DFT results

| Crystal | Symmetry | Theory | Magnetic anisotropy constant K [MJ/m³] | Magnetocrystalline energy [meV per magnetic atom] |
|---|---|---|---|---|
| Ti4FeCo3 | P4/mmm | r2SCAN + spin-orbit coupling | -0.014 | -0.0024 |